Relaxed structures from a DFT study of B on Ga's site at the As core of the 30° Shockley partial in GaAs (F-43m)

They can include metastable forms and reference structures, such as a clean host or a free molecule. Learned potentials proposed many of the starting structures, and made any amorphous part.

The defect in the dipole's cell (As288BGa287, charge +2), relaxed in r2SCAN:
576
Lattice="21.4436 -19.6645 0.9696 20.3312 19.6645 -0.8532 0 0 16.0337" pbc="T T T"
As 12.494 9.404 -0.36
Ga 28.785 10.29 -0.291
As 17.19 6.125 -0.185
As 24.169 6.143 -0.154
Ga 19.511 6.938 -0.154
Ga 26.48 6.971 -0.206
As 19.49 9.394 -0.169
As 26.473 9.436 -0.214
Ga 14.828 10.212 -0.236
Ga 21.807 10.206 -0.164
As 14.857 12.676 -0.208
Ga 24.134 13.474 -0.157
As 21.919 2.86 -0.071
Ga 17.249 3.67 -0.116
Ga 24.226 3.684 -0.097
As 21.819 12.663 -0.129
Ga 17.189 13.487 -0.139
As 24.139 15.93 -0.08
Ga 22.028 0.404 0.048
As 17.252 15.947 -0.049
Ga 19.582 16.779 -0.027
As 12.949 -0.512 0.146
Ga 15.193 0.384 0.056
Ga 26.862 -2.861 0.24
Ga 12.939 -2.993 0.292
As 29.294 -6.939 0.404
As 31.642 -3.589 0.397
B 10.722 -6.244 0.484
Ga 31.623 -6.072 0.496
As 10.732 -4.129 0.476
As 8.664 -6.916 0.573
Ga 6.103 -2.907 0.717
Ga 33.996 -2.81 0.859
As 6.146 -0.436 0.858
Ga 3.91 0.444 0.966
As 41.225 -0.421 1.099
Ga 38.934 0.415 1.165
As 4.223 2.884 1.202
As 34.162 -0.367 1.288
Ga 6.592 3.672 1.264
As 6.64 6.133 1.37
Ga 34.487 3.754 1.508
As 34.524 6.197 1.543
Ga 8.983 6.925 1.558
Ga 11.328 10.25 1.618
As 11.424 2.791 1.683
As 32.191 2.993 1.679
As 13.686 6.123 1.721
Ga 29.909 6.998 1.672
As 29.891 9.436 1.693
As 9.603 -0.691 1.762
Ga 13.737 3.664 1.799
As 27.623 6.139 1.79
Ga 16.014 6.941 1.804
Ga 22.996 6.942 1.848
As 16 9.4 1.781
As 22.973 9.397 1.834
Ga 18.325 10.212 1.832
Ga 25.285 10.21 1.793
As 25.325 12.66 1.805
As 18.431 2.858 1.911
As 25.383 2.857 1.912
Ga 20.745 3.673 1.92
Ga 27.681 3.681 1.851
As 20.682 6.128 1.858
As 18.346 12.672 1.868
Ga 20.668 13.486 1.883
As 30.043 -0.412 1.956
Ga 25.521 0.403 2.012
As 20.712 15.946 1.972
Ga 23.028 16.775 1.95
As 16.273 -0.416 2.117
As 23.219 -0.418 2.051
Ga 11.764 0.375 2.075
Ga 18.572 0.408 2.071
As 18.728 -16.785 2.211
Ga 21.04 -15.954 2.173
As 21.041 -3.683 2.193
Ga 16.402 -2.867 2.217
Ga 23.356 -2.872 2.195
As 21.106 -13.499 2.256
Ga 16.497 -12.664 2.315
Ga 23.428 -12.683 2.263
As 16.499 -10.215 2.341
As 23.449 -10.226 2.293
Ga 18.808 -9.404 2.294
Ga 25.776 -9.416 2.336
As 25.765 -6.958 2.31
As 11.726 -6.907 2.255
As 18.781 -6.95 2.278
Ga 14.085 -6.155 2.31
Ga 21.096 -6.138 2.262
As 14.108 -3.705 2.309
As 28.051 -3.682 2.287
Ga 30.372 -2.825 2.324
Ga 11.845 -9.374 2.417
Ga 28.093 -6.139 2.381
Ga 9.569 -3.087 2.386
Ga 32.167 0.653 2.386
As 30.449 -10.262 2.485
As 32.793 -6.937 2.536
Ga 7.32 -6.2 2.566
As 7.25 -3.762 2.668
Ga 7.512 0.382 2.744
Ga 35.134 -6.152 2.754
As 35.189 -3.691 2.844
Ga 37.543 -2.889 2.931
As 2.834 -0.424 2.972
Ga 0.551 0.424 3.036
As 37.788 -0.433 3.15
Ga 35.502 0.371 3.257
As 7.804 2.804 3.256
As 35.614 2.862 3.466
Ga 33.365 7.03 3.547
Ga 10.172 3.579 3.609
As 10.164 6.065 3.594
As 12.495 9.403 3.649
Ga 31.086 3.851 3.691
As 31.049 6.266 3.681
Ga 12.492 6.927 3.699
Ga 28.738 10.225 3.716
As 14.926 2.853 3.847
As 28.843 2.862 3.843
As 17.19 6.127 3.824
Ga 26.465 6.949 3.799
As 19.495 9.398 3.837
As 26.433 9.4 3.792
Ga 14.826 10.218 3.773
Ga 21.814 10.213 3.841
As 14.849 12.683 3.803
Ga 24.166 13.487 3.831
As 21.916 2.854 3.935
Ga 17.251 3.672 3.896
Ga 24.219 3.671 3.91
As 24.159 6.126 3.851
Ga 19.512 6.94 3.854
As 21.842 12.672 3.868
Ga 17.18 13.488 3.874
As 24.185 15.947 3.922
Ga 22.059 0.401 4.045
Ga 28.915 0.379 3.981
As 17.234 15.948 3.971
Ga 19.561 16.776 3.986
As 19.762 -0.418 4.066
As 26.628 -0.422 4.059
Ga 15.054 0.409 4.092
As 22.184 -16.779 4.174
Ga 17.575 -15.958 4.23
Ga 24.515 -15.951 4.181
As 17.567 -3.688 4.218
As 24.53 -3.691 4.223
Ga 19.873 -2.871 4.187
As 12.732 -0.438 4.202
As 17.637 -13.499 4.306
As 24.585 -13.496 4.271
Ga 19.948 -12.679 4.267
Ga 26.92 -12.69 4.332
As 19.962 -10.222 4.297
Ga 15.335 -9.402 4.348
Ga 22.281 -9.41 4.293
As 15.271 -6.956 4.312
As 22.26 -6.954 4.276
Ga 17.591 -6.141 4.266
Ga 24.584 -6.147 4.299
Ga 12.937 -2.886 4.303
Ga 26.85 -2.869 4.256
As 13.021 -10.186 4.405
As 26.951 -10.227 4.353
As 29.297 -6.936 4.411
Ga 10.669 -6.143 4.411
As 31.659 -3.586 4.401
Ga 29.286 -9.41 4.462
Ga 31.629 -6.071 4.503
As 10.637 -3.67 4.498
As 8.389 -6.994 4.596
Ga 6.171 -2.904 4.721
As 6.418 -0.443 4.817
Ga 34.037 -2.846 4.854
Ga 4.094 0.417 4.935
Ga 32.252 0.65 4.869
As 41.152 -0.422 5.128
Ga 38.863 0.42 5.208
As 4.251 2.873 5.2
As 34.378 -0.431 5.285
Ga 6.603 3.669 5.255
As 6.649 6.132 5.364
Ga 34.502 3.774 5.479
As 34.521 6.22 5.538
As 32.226 2.977 5.643
Ga 8.989 6.926 5.558
Ga 11.329 10.253 5.625
As 11.386 2.785 5.716
As 13.677 6.114 5.734
Ga 29.901 7.007 5.712
As 29.889 9.443 5.713
Ga 13.723 3.65 5.817
Ga 27.672 3.682 5.831
As 27.616 6.138 5.798
Ga 16.008 6.936 5.812
As 15.999 9.397 5.787
As 22.961 9.389 5.844
Ga 18.326 10.208 5.838
Ga 25.271 10.196 5.808
As 25.264 12.647 5.841
As 18.437 2.858 5.917
As 25.375 2.854 5.921
Ga 20.748 3.671 5.928
As 20.68 6.125 5.866
Ga 22.993 6.935 5.855
As 18.353 12.668 5.869
Ga 20.676 13.486 5.881
Ga 23.035 16.78 5.943
As 30.242 -0.354 5.952
Ga 18.592 0.408 6.044
Ga 25.482 0.399 6.05
As 20.72 15.945 5.968
As 16.301 -0.419 6.064
As 23.19 -0.424 6.077
As 18.713 -16.781 6.225
Ga 21.03 -15.95 6.185
As 21.033 -3.686 6.207
Ga 16.406 -2.872 6.213
Ga 23.348 -2.876 6.207
As 21.099 -13.495 6.267
Ga 16.496 -12.656 6.32
Ga 23.421 -12.674 6.273
As 16.491 -10.206 6.348
As 23.448 -10.218 6.302
Ga 18.802 -9.399 6.303
Ga 25.777 -9.409 6.345
As 18.759 -6.946 6.28
As 25.771 -6.949 6.319
Ga 14.147 -6.162 6.344
Ga 21.08 -6.141 6.268
As 14.115 -3.708 6.288
As 28.075 -3.662 6.291
Ga 30.401 -2.788 6.322
Ga 11.626 0.385 6.274
Ga 11.872 -9.431 6.438
As 11.85 -6.993 6.403
Ga 28.103 -6.125 6.388
As 30.452 -10.262 6.491
As 32.791 -6.935 6.547
Ga 7.233 -6.214 6.626
Ga 9.523 -3.011 6.622
As 7.226 -3.775 6.713
Ga 35.131 -6.151 6.775
As 35.175 -3.689 6.88
As 2.874 -0.416 6.911
Ga 7.354 0.434 6.946
Ga 37.522 -2.875 6.953
Ga 0.584 0.424 6.992
As 37.702 -0.411 7.207
As 9.518 -0.618 7.254
Ga 35.404 0.456 7.344
As 7.76 2.852 7.287
As 35.59 2.92 7.484
Ga 10.15 3.604 7.633
As 10.156 6.083 7.607
Ga 33.366 7.008 7.572
Ga 31.086 3.731 7.679
As 31.068 6.183 7.681
Ga 12.489 6.934 7.709
As 12.496 9.407 7.656
Ga 28.723 10.222 7.728
As 28.814 2.883 7.843
As 17.195 6.135 7.832
Ga 26.456 6.935 7.811
As 19.489 9.398 7.848
As 26.426 9.387 7.803
Ga 14.831 10.215 7.781
As 14.863 12.678 7.809
Ga 28.999 0.437 7.916
As 14.947 2.854 7.854
As 21.912 2.851 7.946
Ga 17.26 3.683 7.9
Ga 24.218 3.669 7.921
As 24.15 6.122 7.863
Ga 19.514 6.942 7.863
Ga 21.806 10.207 7.853
As 21.811 12.664 7.887
Ga 17.196 13.488 7.878
Ga 24.119 13.477 7.859
As 24.139 15.933 7.936
As 26.698 -0.412 8.036
As 17.253 15.948 7.967
Ga 19.583 16.778 7.99
As 19.722 -0.415 8.085
Ga 15.213 0.415 8.073
Ga 22.025 0.397 8.065
As 22.192 -16.781 8.171
Ga 24.523 -15.953 8.178
Ga 17.571 -15.949 8.246
As 17.555 -3.683 8.232
As 24.537 -3.686 8.229
Ga 19.862 -2.868 8.198
As 12.968 -0.455 8.162
As 17.63 -13.49 8.317
As 24.588 -13.498 8.27
Ga 19.943 -12.675 8.278
Ga 26.925 -12.697 8.333
As 19.959 -10.218 8.306
Ga 22.279 -9.407 8.303
As 22.253 -6.951 8.282
Ga 17.605 -6.139 8.295
Ga 24.582 -6.143 8.305
Ga 12.987 -2.915 8.308
Ga 26.86 -2.862 8.257
As 26.952 -10.232 8.359
Ga 15.33 -9.405 8.365
As 15.296 -6.954 8.358
As 29.294 -6.939 8.42
As 31.642 -3.588 8.413
As 13.019 -10.206 8.451
Ga 29.286 -9.414 8.469
Ga 10.729 -6.302 8.491
Ga 31.624 -6.072 8.513
As 10.757 -3.894 8.493
As 8.394 -7.009 8.606
Ga 6.101 -2.899 8.732
Ga 33.996 -2.809 8.875
As 6.142 -0.426 8.874
Ga 3.904 0.445 8.982
As 41.225 -0.421 9.116
Ga 38.935 0.416 9.181
As 4.22 2.886 9.219
As 34.162 -0.365 9.304
Ga 6.582 3.688 9.282
As 6.638 6.144 9.387
Ga 34.482 3.769 9.529
As 34.513 6.216 9.572
Ga 8.984 6.928 9.576
Ga 11.329 10.251 9.635
As 11.427 2.809 9.702
As 32.19 2.995 9.696
As 13.689 6.131 9.739
Ga 29.906 6.998 9.69
As 29.89 9.436 9.71
As 9.583 -0.624 9.782
Ga 13.742 3.675 9.817
As 27.621 6.133 9.807
Ga 16.017 6.946 9.822
As 16.003 9.404 9.8
Ga 25.272 10.2 9.816
As 25.269 12.653 9.846
As 18.431 2.858 9.929
As 25.381 2.854 9.929
Ga 20.744 3.671 9.939
Ga 27.68 3.677 9.869
As 20.678 6.125 9.876
Ga 22.991 6.936 9.867
As 22.962 9.391 9.854
Ga 18.328 10.214 9.851
As 18.351 12.673 9.889
Ga 20.675 13.487 9.909
As 30.043 -0.411 9.973
Ga 25.52 0.4 10.029
As 20.712 15.946 9.989
Ga 23.028 16.774 9.969
As 16.275 -0.415 10.133
As 23.217 -0.421 10.068
Ga 11.765 0.396 10.095
Ga 18.573 0.408 10.089
As 18.727 -16.784 10.226
Ga 21.04 -15.953 10.189
As 21.038 -3.685 10.211
Ga 16.404 -2.868 10.237
Ga 23.354 -2.874 10.213
As 21.105 -13.498 10.271
Ga 16.49 -12.658 10.336
Ga 23.427 -12.682 10.279
As 23.447 -10.225 10.308
Ga 18.801 -9.4 10.315
As 25.763 -6.959 10.324
As 18.762 -6.947 10.307
Ga 21.083 -6.14 10.283
As 14.112 -3.705 10.328
As 28.051 -3.681 10.304
Ga 30.372 -2.825 10.34
As 16.49 -10.208 10.363
Ga 25.775 -9.417 10.352
Ga 14.142 -6.16 10.382
Ga 28.091 -6.139 10.396
Ga 9.555 -3.013 10.426
Ga 32.168 0.654 10.402
As 30.45 -10.26 10.502
Ga 11.872 -9.427 10.494
As 11.846 -6.987 10.554
As 32.795 -6.936 10.552
Ga 7.238 -6.201 10.623
As 7.251 -3.758 10.681
Ga 35.136 -6.152 10.77
Ga 7.497 0.414 10.761
As 35.191 -3.69 10.86
Ga 37.544 -2.889 10.948
As 2.836 -0.424 10.992
Ga 0.552 0.423 11.053
As 37.789 -0.433 11.166
Ga 35.503 0.371 11.271
As 7.796 2.826 11.274
As 35.615 2.862 11.479
Ga 10.17 3.581 11.63
As 10.164 6.068 11.614
Ga 33.365 7.031 11.601
Ga 31.086 3.85 11.709
As 31.048 6.265 11.7
Ga 12.492 6.928 11.718
As 12.495 9.404 11.667
Ga 28.737 10.223 11.734
As 17.19 6.127 11.843
Ga 26.464 6.948 11.815
As 26.432 9.399 11.811
Ga 14.826 10.218 11.791
As 14.849 12.684 11.82
As 14.925 2.853 11.865
As 28.843 2.862 11.863
Ga 17.251 3.671 11.914
Ga 24.219 3.67 11.927
As 24.158 6.125 11.869
Ga 19.512 6.94 11.874
As 19.495 9.398 11.858
Ga 21.814 10.212 11.865
As 21.844 12.672 11.904
Ga 17.181 13.488 11.892
Ga 24.168 13.487 11.885
As 24.185 15.948 11.943
Ga 28.915 0.379 11.999
As 21.915 2.853 11.953
As 17.235 15.948 11.988
Ga 19.562 16.776 12.005
As 19.762 -0.418 12.084
As 26.628 -0.423 12.077
Ga 15.054 0.408 12.107
Ga 22.058 0.401 12.063
As 22.184 -16.78 12.189
Ga 17.576 -15.958 12.246
Ga 24.514 -15.95 12.199
As 17.569 -3.69 12.24
As 24.53 -3.692 12.24
Ga 19.874 -2.872 12.207
As 12.731 -0.44 12.216
As 17.638 -13.499 12.321
As 24.584 -13.496 12.287
Ga 19.949 -12.679 12.283
As 19.962 -10.222 12.313
Ga 22.281 -9.41 12.31
As 22.261 -6.954 12.291
Ga 17.592 -6.142 12.319
Ga 24.585 -6.147 12.315
Ga 12.937 -2.888 12.32
Ga 26.85 -2.869 12.273
Ga 26.919 -12.688 12.353
As 26.951 -10.226 12.371
Ga 15.333 -9.4 12.381
As 15.271 -6.955 12.4
As 29.298 -6.935 12.427
As 31.659 -3.586 12.418
As 13.022 -10.186 12.497
Ga 29.286 -9.41 12.479
Ga 31.629 -6.07 12.518
As 10.635 -3.667 12.519
As 8.384 -6.995 12.614
Ga 10.666 -6.14 12.589
Ga 6.171 -2.903 12.729
As 6.42 -0.442 12.831
Ga 34.038 -2.847 12.87
Ga 32.252 0.649 12.886
Ga 4.096 0.417 12.956
As 41.154 -0.422 13.146
Ga 38.864 0.418 13.224
As 4.25 2.873 13.218
As 34.379 -0.432 13.3
Ga 6.603 3.667 13.28
As 6.649 6.13 13.386
Ga 34.508 3.759 13.499
As 34.533 6.2 13.567
Ga 8.988 6.926 13.578
Ga 11.328 10.252 13.643
As 11.382 2.767 13.735
As 32.227 2.974 13.66
Ga 29.903 7.004 13.729
As 29.889 9.44 13.729
Ga 13.717 3.64 13.836
Ga 27.672 3.685 13.849
As 13.674 6.106 13.752
As 27.618 6.142 13.816
Ga 16.005 6.931 13.83
As 15.997 9.393 13.805
Ga 25.282 10.203 13.831
As 18.436 2.857 13.935
As 25.376 2.857 13.939
Ga 20.748 3.672 13.946
As 20.684 6.127 13.884
Ga 22.998 6.939 13.874
As 22.971 9.393 13.864
Ga 18.324 10.207 13.857
As 18.349 12.667 13.89
As 25.317 12.651 13.883
Ga 20.671 13.485 13.907
As 30.242 -0.355 13.969
As 20.72 15.945 13.987
Ga 23.036 16.781 13.963
As 16.297 -0.424 14.08
As 23.192 -0.422 14.095
Ga 18.59 0.407 14.062
Ga 25.484 0.401 14.068
As 18.715 -16.783 14.24
Ga 21.031 -15.952 14.202
As 21.037 -3.685 14.225
Ga 16.405 -2.876 14.232
Ga 23.351 -2.874 14.225
As 21.102 -13.496 14.282
Ga 16.503 -12.661 14.339
Ga 23.423 -12.675 14.29
As 23.45 -10.219 14.318
Ga 18.809 -9.403 14.324
As 18.78 -6.95 14.309
As 25.774 -6.949 14.334
Ga 21.095 -6.14 14.289
As 14.111 -3.713 14.307
As 28.075 -3.662 14.308
Ga 30.402 -2.789 14.339
Ga 11.622 0.36 14.294
As 16.5 -10.212 14.37
Ga 25.779 -9.409 14.363
Ga 14.079 -6.16 14.421
Ga 28.105 -6.125 14.404
As 30.451 -10.262 14.509
Ga 11.844 -9.371 14.517
As 32.79 -6.935 14.563
As 11.721 -6.907 14.706
Ga 7.307 -6.212 14.678
As 7.217 -3.778 14.725
Ga 9.533 -3.086 14.662
Ga 35.129 -6.151 14.791
As 35.175 -3.689 14.896
As 2.875 -0.416 14.931
Ga 37.523 -2.878 14.969
Ga 0.585 0.424 15.01
Ga 7.374 0.4 14.964
As 37.705 -0.415 15.223
As 9.533 -0.685 15.277
As 7.768 2.828 15.303
Ga 35.406 0.446 15.36
As 35.596 2.906 15.501
Ga 10.15 3.596 15.65
As 10.155 6.076 15.623
Ga 33.37 6.996 15.588
Ga 31.087 3.728 15.696
As 31.07 6.18 15.698
Ga 12.487 6.929 15.726
Ga 29 0.438 15.933
As 14.935 2.83 15.871
As 28.815 2.883 15.86
As 19.724 -0.411 16.102
As 26.699 -0.411 16.053
As 22.193 -16.781 16.189
Ga 24.523 -15.954 16.197
As 17.558 -3.682 16.249
As 24.54 -3.685 16.246
Ga 19.865 -2.865 16.215
Ga 17.575 -15.954 16.262
As 17.638 -13.497 16.333
As 24.589 -13.499 16.288
Ga 19.95 -12.679 16.295
As 19.968 -10.223 16.323
Ga 22.285 -9.408 16.32
As 22.267 -6.952 16.3
Ga 17.617 -6.137 16.31
Ga 24.591 -6.141 16.322
Ga 26.926 -12.7 16.354
As 26.952 -10.234 16.378
Ga 15.335 -9.408 16.382
As 15.31 -6.957 16.374
As 13.028 -10.221 16.467
Ga 29.285 -9.414 16.486
